DFT results

According to r2SCAN meta-GGA, tetragonal RhCs$_{2}$F$_{5}$ in P4/mmm has an energy of formation of -2.50 eV per atom. According to PBEsol+SOC, tetragonal Fe$_{4}$VHf$_{3}$ in P4/mmm has a density of states within about 0.2 eV of the Fermi level of 0.705 states/eV per atom, a largest spin moment on one atom of 0.705 μB and a largest orbital moment on one atom, in size of 0.016 μB. According to rVV10, rhombohedral C$_{4}$H$_{6}$N$_{4}$O$_{4}$ in R-3 has a lowest optical phonon at the zone centre (negative if imaginary) of 47.78 cm⁻¹. According to GGA-PBEsol, cubic RhTlCs$_{2}$Cl$_{6}$ in Fm-3m (remark: without LO-TO splitting) has a top optical phonon of 309 cm⁻¹. At the GGA-PBEsol level, Tl4CsH5 in R-3m shows a volume of 18.6 Å³ per atom. At the r2SCAN+D3(BJ) level, monoclinic NbW$_{2}$Se$_{6}$ in Cm shows a density of 8.262 g/cm³, a mean distance to the nearest neighbour of 2.538 Å, a lattice constant a of 12.94 Å, a lattice constant b of 3.359 Å, a lattice constant c of 10.08 Å and a β of the conventional cell of 120.9 °. At the GGA-PBEsol level, CoAl2 in I4/mmm shows a density of states within about 0.2 eV of the Fermi level of 0.518 states/eV per atom, a mean Fermi velocity of 3.047 10⁵ m/s, a shear modulus (Hill average) of 69.37 GPa, a Young's modulus (Hill average) of 180.8 GPa, an elastic constant C11 of 184.9 GPa and an elastic constant C12 of 159.2 GPa. According to MACE-MPA-0 (machine-learned potential), antiperovskite InSc$_{3}$N in Pm-3m (+1.5% axial strain along [001] at fixed cross-section) has an energy relative to the unstrained cell of 2.157 meV/atom and a uniaxial stress, positive in tension of 2.527 GPa. According to RPA@PBEsol, rhombohedral BiSc$_{2}$S in R-3m (remark: doubtful: it includes the strain energy of another functional's geometry) has an energy of formation of -1.37 eV per atom. At the HSE12 level, monoclinic Cu$_{6}$Pd$_{2}$Pt in C2/m shows a theoretical band gap of 0.00 eV. According to r2SCAN meta-GGA, monoclinic Ir$_{7}$Cr$_{3}$ in C2/m has a theoretical band gap of 0.00 eV. According to r2SCAN meta-GGA, Hf2Pt3Cu3 in Pmmm (at 3 GPa) has a longest distance from Pt to its first shell of neighbours of 2.806 Å and a change in volume of -1.492 %. According to GGA-PBEsol, Ti3MoCu3 in R3m (at 1.5 GPa) has a density of states within about 0.2 eV of the Fermi level of 0.976 states/eV per atom. According to r2SCAN meta-GGA, trigonal Cr$_{2}$Ta$_{4}$C$_{3}$ in P3m1 has an elastic constant C44 of 106.0 GPa, a Poisson's ratio (Hill average) of 0.273, a longitudinal speed of sound in a polycrystal of 5.912 km/s, a transverse speed of sound in a polycrystal of 3.304 km/s and an elastic Debye temperature of 472.1 K. At the SG4 level, hexagonal NiZrSi in P-62m (using the ZrRuSi cell parameters) shows a theoretical band gap of 0.00 eV. At the GGA-PBEsol level, monoclinic ZnAgLaSr in Pm (ordered Pm structure with 50% unlike-atom pairs) shows a volume of 27.7 Å³ per atom.